Computed values

Ga3AlIr2Zr2 [Cm, monoclinic]
functional: r²SCAN
calculated density: 9.981 g/cm^3
⟨d_NN⟩: 2.591 Å
unit-cell parameter a: 9.735 Å
b-axis lattice constant: 4.208 Å
cell length c: 6.523 Å
lattice parameter β (conventional cell): 90.33 deg

Rh5ZrSc4 [P4/mmm, tetragonal], niobium replacing zirconium (NbZr), 1/4 substitution
functional: r²SCAN
substitution energy E_sub: 1.30 eV

L1₂-ordered AgPd3, (111) surface, 9.0 Å thin film
functional: HSE
vacuum work function: 5.08 eV

W3Mo5Ta [Imm2, orthorhombic]
functional: SevenNet-0 (machine-learned potential)
E_f: -0.10 eV per atom

ZnC2O4 [P21/c], Ga substituting for Zn, 1 in 6
functional: rVV10
net μ_spin per cell: 1 μ_B
maximum local spin moment: 0.061 μ_B

Sc8PdCu2 [C2/m], (110) surface, 13.4 Å film
functional: GGA-PBEsol
vacuum work function: 3.16 eV

Pt2Rh [I41/amd, tetragonal]
functional: OFR2
volume per atom: 14.6 Å3/atom

Mo4TaSe10 [P1, triclinic], isolated sheet, 1L
functional: r²SCAN
DOS near E_F (about ±0.2 eV): 0.400 states/eV per atom

Y2Pd3AgAl4 [C222], Pt substituting for Pd (4-fold site), 1 in 9
functional: PET-MAD-S 1.6 (machine-learned potential)
substitution energy E_sub: -0.68 eV

Ga4In3P6As [Imm2, orthorhombic]
functional: r²SCAN
unit-cell parameter a: 3.997 Å
b-axis lattice constant: 4.004 Å
cell length c: 40.00 Å

Cu2C3S3 [P-1, triclinic]
functional: HISS
remark: doubtful: the average over energy may be far from the value at the Fermi level itself, and can even change the other way
DOS near E_F (about ±0.4 eV): 0.076 states/eV per atom

Pt3Sr [C2/m, monoclinic], gold replacing platinum (AuPt) (site 2 of 3), 1/27 substitution
functional: HISS
DOS near E_F (about ±0.4 eV): 0.415 states/eV per atom